DFT results

compound	symmetry	system	functional	remark	result	expt.
AuSn	-	slab cut parallel to the (10-10) plane, ~8 Å thick	DFT (PBEsol)	-	electronic density of states near the Fermi level (within about 0.2 eV) 0.488 states/eV per atom	-
A15 GaMo3	-	neutral Mo monovacancy (V_Mo), 32 atoms/cell	DFT (PBE)	-	mean radial shift ⟨Δr⟩ of the defect's first neighbours (negative if inward) -0.014 angstrom; max. displacement of host atoms 0.089 angstrom	-
cubic PbTe(110) slab	Fm-3m, #225	9.0 Å thick film	r²SCAN+rVV10	-	electron affinity χ 3.78 eV	PbTe (cubic, Fm-3m): electron affinity = 4.6 eV (298 K)
L12 NiPt3	-	-	r²SCAN+rVV10	-	spin polarization around the Fermi energy -39.38 %; largest atomic spin magnetic moment 1.062 μ_B	-
MgCdZn2O4	Pm	-	r2SCAN meta-GGA	-	calculated electronic band gap 1.29 eV	-
hexagonal Cd3Sc	P63/mmc, #194	-	PET-OMat-S (machine-learned potential)	-	E_f -0.23 eV atom⁻¹	-
rhombohedral CuKNb2O6	R32, #155	neutral O monovacancy (V_O) (3-fold site), 40-atom supercell, referenced to the pure elements	DFT (PBE)	-	formation energy E_f 4.44 eV	-
LaB6	Pm-3m	Y substituting for La, 1 in 8	DFT (PBEsol)	-	lattice parameter along the a axis 4.124 angstrom; average distance from the dopant site to its 24 nearest neighbors 3.023 angstrom; relative change in mean atomic volume -0.462 %	-
InGa2As3	Imm2	-	PET-MAD-S 1.6 (machine-learned potential)	-	atomic volume 24.6 Å^3/atom	-
rhombohedral C2SiZr	R3m, #160	-	DFT (PBEsol)	-	calculated electronic band gap 0.94 eV	-
NbZn3	-	slab cut parallel to the (111) plane, thickness of about 9 Å, with substitution of the outermost Zn by Ag	DFT (PBEsol)	-	electronic density of states near the Fermi level (within about 0.2 eV) 0.818 states/eV per atom	-
hexagonal MoS4Ti	P-6m2, #187	As replacing S (As_S) (next to 3 Mo), 1 out of 16	GFN1-xTB (tight binding)	doubtful: it relaxed to a cell whose proportions differ from the given one's by over 8%	electronic density of states near the Fermi level (within about 0.4 eV) 0.660 states/eV per atom	-
tetragonal ordered Mg0.5Zn0.5Ag3	P4/mmm, #123	Al replacing Mg (Al_Mg), 1 out of 4	DFT (PBEsol)	-	substitutional energy 0.25 eV	-
orthorhombic AgCu2Ni3Sn2	Cmmm, #65	Zn replacing Cu (Zn_Cu) (next to 8 Ni and 4 Sn), 25% Zn doping	DFT (PBE)	-	electronic density of states near the Fermi level (within about 0.4 eV) 0.448 states/eV per atom	-
cubic InN(110) slab	-	8.9 Å thick film	DFT (PBE)	-	ionization potential (IP) 5.19 eV	-
hexagonal GaInSSe	P63mc, #186	isolated sheet, 2-layer-thick film	RPBE+D3	-	calculated lowest direct band-gap energy E_dir 1.345 eV	-
KNaSe	F-43m	(110) surface, 10.3 Å film	DFT (PBEsol)	-	surface energy γ 0.23 J/m^2	-
monoclinic ordered Sn0.05Ge0.05Si0.9	Cm, #8	-	MACE-MPA-0 (machine-learned potential)	-	polycrystalline P-wave velocity 7.237 km s⁻¹; transverse sound velocity v_t of the polycrystalline aggregate 4.049 km s⁻¹; Debye characteristic temperature from elastic data 484.4 K	-
trigonal SSn3Te2(10-10) slab	P-3m1, #164	15.0 Å thick film	HSE03	doubtful: the step to a band edge, which was taken from another method's bands, may not hold here	calculated electronic band gap 0.17 eV	-
RuNiGe2	Pmn21	(010) surface, 5.7 Å film	DFT (PBEsol)	doubtful: it includes the strain energy of another functional's geometry	surface energy γ 2.58 J/m^2	-
tetragonal ClCsITl	P4mm, #99	-	r²SCAN+D3(BJ)	-	electron band mass 0.39 mₑ	-
trigonal Al3As5In3P	P3m1, #156	Fe replacing Al (Fe_Al) (site 2 of 3), 1 out of 9	DFT (PBE)	-	lattice parameter along the a axis 4.166 angstrom; lattice parameter c 20.60 angstrom; average distance from the dopant site to its 4 nearest neighbors 2.455 angstrom; relative change in mean atomic volume -0.373 %	-
hexagonal C2HfSi	P63mc, #186	-	PET-MAD-S 1.6 (machine-learned potential)	-	atomic volume 13.1 Å^3/atom	-
monoclinic ordered Rb0.5Li0.5F(001) slab	C2/c, #15	11.6 Å thick film	HSE06@PBE	-	calculated lowest direct band-gap energy E_dir 7.087 eV	-
ScSe	-	(110) film, about 12 Å thick, with Te for the outermost Se	DFT-LDA	-	electronic density of states near the Fermi level (within about 0.2 eV) 0.612 states/eV per atom	-
orthorhombic ordered Sn0.5Si0.5O2(010) slab	Cmmm, #65	13.0 Å thick film	r2SCAN meta-GGA	-	ionization potential (IP) 7.61 eV	-
monoclinic AgAl	P2/m, #10	Zn replacing Ag (Zn_Ag) (next to 10 Ag and 2 Al), 1 out of 16	DFT (PBE)	doubtful	electronic density of states near the Fermi level (within about 0.4 eV) 0.285 states/eV per atom	-
cubic CSi7	P-43m, #215	-	DFT (PBE)	doubtful: it includes the strain energy of another functional's geometry	mixing enthalpy (reference states: C and Si, both in space group Fd-3m) 173.0 meV/atom	-
trigonal As5Ga3In3Sb	P3m1, #156	Te replacing As (Te_As) (site 1 of 5), 1 out of 20	r2SCAN meta-GGA	-	lattice parameter along the a axis 4.253 angstrom; lattice parameter c 20.80 angstrom; average distance from the dopant site to its 4 nearest neighbors 2.807 angstrom; relative change in mean atomic volume 1.724 %	-
monoclinic InPb(010) slab	C2/m, #12	6.9 Å thick film	SevenNet-0 (machine-learned potential)	-	surface energy γ 0.22 J/m^2	-
tetragonal LiO2Ti	I41/amd, #141	-	r2SCAN meta-GGA	-	atomic volume 8.6 Å^3/atom	-
monoclinic ordered InTe0.5Se0.5	Cm, #8	isolated sheet, 2-layer-thick film	r²SCAN+D3(BJ)	-	hole conductivity effective mass (directional harmonic mean) 2.733 mₑ	-